Computed values

Compound & Space group & Case & Theory & Remark & Result \\
\hline
RhTe6Br3 & R-3c & (11-20) surface, ending in Br over Te2Br2, from the bulk band edges & r2SCAN+rVV10 & - & IP 6.1 eV \\
MgZnO$_2$ & Pmc2$_1$, No. 26 & Al substitutional on Mg (Al$_\text{Mg}$) & HSE & - & ε(0/+) − E$_v$ 3.77 eV; E$_c$ − ε(0/+) 0.08 eV \\
BaMn$_2$F$_6$ & P-31m, No. 162 & (10-11) face, terminated by F over F and Mn & r2SCAN+U & - & μ$_{loc}$ (topmost Mn atoms) 4.11 μ_B \\
Ta4AlC3 & P63/mmc & dilute Ag solute & r²SCAN & it replaces Al; with a chemical potential of -0.16 eV for the replaced atom & ΔH$_{sol}$ (elemental solute reference) 0.37 eV \\
ScRhAu$_2$ & P4/mmm, No. 123 & (100) face, terminated by a half layer of RhAu over ScAu & r²SCAN & - & outward relaxation of surface Rh atoms relative to the slab center -0.32 angstrom; outward relaxation of surface Au atoms relative to the slab center -0.09 angstrom \\
CuMg$_2$GaS$_4$ & I-42m, No. 121 & (110) face, terminated by Mg$_2$S$_2$ over CuGaS$_2$, from the bulk band edges & r²SCAN & - & IP 5.4 eV \\
Zn$_2$BeO$_3$ & Imm2, No. 44 & (100) face, terminated by Zn$_2$BeO$_3$ over Zn$_2$BeO$_3$ & r²SCAN & - & E$_{surf}$ 1.0 J/m² \\
L10-ordered MnGa & - & (100) face, terminated by a half layer of Mn over Ga & r²SCAN & - & μ$_{loc}$ (topmost Mn atoms) 3.92 μ_B \\
BaRh$_2$Si$_9$ & C2/c, No. 15 & In substitutional on Si (In$_\text{Si}$), 8f site at (0.0, 0.34, 0.52) & r2SCAN with HSE06 band edges & - & ε(−/0) − E$_v$ 0.00 eV; E$_c$ − ε(−/0) 0.34 eV \\
Ni(BF$_4$)F & C2/c, No. 15 & (010) face, terminated by 2 F over B, from the bulk band edges & HSE & - & IP 9.8 eV \\
MgMoN$_2$ & P6$_3$/mmc, No. 194 & - & r²SCAN & - & enthalpy of formation -1.1 eV/atom \\
pyrite-type SiP2 & Pa-3 & (100) surface, ending in P over Si & r²SCAN & - & vacuum work function 5.1 eV \\